Formula, Symmetry, System, Theory, Remark, Result
monoclinic HfO2, P21/c, "Sc on Hf's site next to interstitial H, charge +1, spin 1/2, about C1 symmetry, nucleus: O with 3 Hf at 2.05 to 2.13 Å, 2.72 Å from the atom with the most spin", r2SCAN on HSE06 geometries, -, quadrupole coupling eQVzz/h of ¹⁷O 0.87 MHz; net spin on the atom (in its Voronoi cell) 0.061 electrons
ordered Hf0.5Zr0.5O2, "Pc, no. 7", "complex of a Si-for-Hf substitution and a W-for-Hf substitution (Si_Hf–W_Hf), polar orthorhombic phase, Hf and Zr in alternate (001) planes, charge +1, spin 1/2, about C1 symmetry, nucleus: O with 1 W at 1.87 Å and 2 Zr at 2.09 to 2.16 Å, 1.87 Å from the atom with the most spin", r2SCAN on HSE06 geometries, in a test radical the isotropic part was over 25% off the all-electron value, isotropic ¹⁷O hyperfine coupling a 1.32 MHz; axial ¹⁷O hyperfine coupling b (A∥ = a + 2b) -3.63 MHz
the reaction CH3N(CH2)CH3* → CH3N(CH2)CH2* + H* on Al/Cu-terminated η2-CuAl(001) (axes b < c < a), -, -, r2SCAN+rVV10//rev-vdW-DF2, the same calculation in rev-vdW-DF2 missed its lab check, activation barrier from the adsorbed reactant 1.49 eV
α-cristobalite SiO2(101) surface with 4.9 single silanol groups per nm², -, "band of the Si-O stretch of OH bonded to Si (mixed with the motion of the slab's own bonds; one mode per cell) at the reacting site before the step O-HfBr3* + H2S → O-HfBr2(SH)* + HBr (earlier: HfBr4 binds at O-H and loses Br as HBr), 1.6 nm² cell", HSE06-D3(BJ), -, mean length of the stretching bonds 1.615 Å
migration of Sn atoms through the bulk ruthenium lattice, -, -, RPBE, the same calculation in r2SCAN missed its lab check, migration barrier of the pair of substitutional Sn and a vacancy on Ru sites 2.34 eV
amorphous In-Zn oxide (In:Zn = 2:1), -, "O atom (bonded to 4 In; 3.98 Å from the defect) at two interstitial H from a split H2 (charge 0; as one H on metal and a hydroxyl; the metals nearest to either H are Zn at 1.8 Å, In at 2.0 Å, Zn at 2.5 Å, In at 2.6 Å and In at 2.6 Å)", LAK on r2SCAN geometries, such values missed their lab check; a learned potential made the glass, quadrupole coupling C_Q of ¹⁷O -2.02 MHz
"(001)-oriented tetragonal P4mm PbTiO3 sandwiched between SrO-terminated SrRuO3(001) (bottom) and Pd(001) (top), with the electrodes shorted", -, "17 cation planes thick, ending in TiO2, cubic perovskite SrRuO3 and fcc Pd strained to fit the film, abrupt single-domain model, polarized toward the top interface, at the interface that the polarization points away from", r2SCAN+rVV10, not checked against measurements, areal density of contacts from the film's Ti to the electrode's O 6.6 per nm²; shortest length of contacts from the film's Ti to the electrode's O 2.10 Å; mean length of contacts from the film's Ti to the electrode's O 2.10 Å; areal density of contacts from the film's O to the electrode's Sr 26.6 per nm²; shortest length of contacts from the film's O to the electrode's Sr 2.62 Å; mean length of contacts from the film's O to the electrode's Sr 2.62 Å
"Ni(CH2CHCH2)2 adsorption on Ni-terminated δ-Ni2Si(100), axes ordered b < a < c", -, -, RPBE//rev-vdW-DF2, the same calculation in rev-vdW-DF2 missed its lab check, adsorption energy (negative if bound) -1.37 eV
ZrN, "Fm-3m, no. 225", "vacancy-mediated Sb diffusion, on Zr's site, paired with a vacancy of Zr", r2SCAN, not checked against measurements; activation energies built on it missed their lab check, migration barrier (in all three dimensions) 3.74 eV; top of the highest hop in which the guest moves (above the lowest guest-vacancy pair) 1.23 eV
NbN, "Fm-3m, no. 225", "under a constant hydrostatic pressure of 4 GPa, in tension along [111], other stresses relaxed, stress and strain counted from the hydrostatic state", r2SCAN, "not checked against measurements; in r2SCAN the structure is unstable, or nearly so, even before it's strained; another distortion may set in much earlier; earlier instabilities weren't tested", ideal tensile strength (first peak of the true stress) 106.5 GPa; engineering tensile strain at the peak stress 52.5 %
substitutional Sn on one Al site 5.7 Å below the Al-terminated NiAl(100) surface, -, -, BEEF-vdW on rescaled rev-vdW-DF2 geometries, the same calculation in rev-vdW-DF2 missed its lab check on pure metals; the clean slab may be magnetic, "substitution energy (Sn taken from solid α-Sn, Al returned to solid Al) 1.77 eV"
the reaction CHCCHCCO* → CHCCHC* + CO* on Rh(100), -, -, RPBE//rev-vdW-DF2, -, activation barrier from the adsorbed reactant 0.56 eV; energy of the transition state relative to the gas-phase reactant -3.70 eV
polar orthorhombic (Pca21) ZrO2, -, "(011) film at 0% biaxial strain, uniform polarization reversal with the polar and spacer layers swapping roles", r2SCAN+rVV10, not checked against measurements, switching barrier 43.4 meV per formula unit; spontaneous polarization (half the charge switched along c) 53.7 μC/cm²; spontaneous polarization (normal to the film) 37.9 μC/cm²
"Si(100)-2×1 surface saturated with H–Si–Si–OH dimers, all oriented the same way within a row", -, "N atom (in C11H24N3Zr; bonded to H, 2 C and Zr) of reacted ZrCp(NMe2)3 (turned into C11H24N3Zr (with H from the slab, on O)), coverage 0.85 per nm²", r2SCAN ΔSCF on r2SCAN+rVV10 geometries, "not checked against measurements; the surface is metastable, as it has a lower form; other products may be lower", "core-level N 1s binding-energy shift (relative to N bonded to 2 C and Zr in gaseous ZrCp(NMe2)3, a mean over 3 such atoms) 1.91 eV; initial-state part of the N 1s shift (relative to N bonded to 2 C and Zr in gaseous ZrCp(NMe2)3, a mean over 3 such atoms) 2.36 eV; final-state (screening) part of the N 1s shift (relative to N bonded to 2 C and Zr in gaseous ZrCp(NMe2)3, a mean over 3 such atoms) -0.45 eV"
solid Os(C7H10)(C6H6) (C7H10 has SMILES CC1=CCCC=C1), -, "molecular crystal, space group P212121, 4 formula units per primitive cell, hypothetical packing copied from the Ru analogue", rev-vdW-DF2, -, lowest optical phonon wavenumber at Γ 20 cm-1
TiSi2, "Fddd, no. 70", "vacancy-mediated Cd diffusion, on Si's site, paired with a vacancy of Si, axes a < b < c", r2SCAN, this method missed its lab check, activation energy of diffusion at a fixed vacancy concentration 0.42 eV
a 6-layer stack of WSe2 in AbA CaC AbA CaC AbA BcB stacking, -, "sites lettered from the bottom, anions in capitals", rev-vdW-DF2, not checked against measurements, valence band maximum relative to the vacuum above -5.149 eV; conduction band minimum relative to the vacuum above -4.114 eV
2H-AlN, -, "complex of a Ge-for-Al substitution and a Si-for-Al substitution (Ge_Al–Si_Al), charge +1, spin 1/2, about Cs symmetry, nucleus: Ge with 4 N at 1.93 to 2.24 Å, part of the defect and with the most spin", r2SCAN on HSE06 geometries, this charge is never the stable one; the isotropic part lacks core polarization, isotropic ⁷³Ge hyperfine coupling a -713 MHz; axial ⁷³Ge hyperfine coupling b (A∥ = a + 2b) -8.65 MHz
corundum (Al2O3), -, "complex of a Ga-for-Al substitution and an interstitial Cu atom (Ga_Al–Cu_i), charge +3, spin 1, about C1 symmetry, nucleus: Cu with 6 O at 1.90 to 1.92 Å and 1 Al at 2.28 Å, part of the defect and with the most spin", HSE06, -, net spin on the atom (in its Voronoi cell) 1.001 electrons; net s spin on the atom (in its PAW sphere) -0.011 electrons; net p spin on the atom (in its PAW sphere) -0.018 electrons; net d spin on the atom (in its PAW sphere) 1.029 electrons
gaseous ZnCl(OEt), -, name: chloro(ethoxo)zinc, G0W0@ωB97X-D3(BJ)//ωB97X-D3(BJ), not checked against measurements, "binding energy of occupied level 2 (counted from the highest, with levels of like energy grouped) 10.7 eV; binding energy of occupied level 3 (counted from the highest, with levels of like energy grouped) 11.8 eV; binding energy of occupied level 4 (counted from the highest, with levels of like energy grouped) 13.1 eV; binding energy of occupied level 5 (counted from the highest, with levels of like energy grouped) 13.7 eV; binding energy of occupied level 6 (counted from the highest, with levels of like energy grouped) 14.6 eV; binding energy of occupied level 7 (counted from the highest, with levels of like energy grouped) 15.6 eV"
clean β-Si3N4(10-10) surface, -, "surface Si atom (bonded to 4 N; 0.6 Å below the adsorbate-free surface's top heavy atom) beside intact adsorbed aniline, coverage 0.76 per nm²", PBEsol ΔSCF on r2SCAN+rVV10 geometries, "its lab check passed, but had no case like this; at best metastable, as a reacted form is lower; a bond of the surface opens", "core-level Si 2p3/2 binding energy (from the vacuum level of the adsorbate-free surface, calibrated to one measured line) 108.24 eV; core-level Si 2p3/2 binding-energy shift (relative to the substrate's own line) 0.97 eV"